Simulation summary

## Co4NiCu (P3m1)
MACE-MPA-0 (machine-learned potential) results
E_f: 0.04 eV/atom